Calculated properties

Si: silicon with 3 Si added, structure dfad23 | PBEsol | relative energy (starting structure = 0): 0.57 eV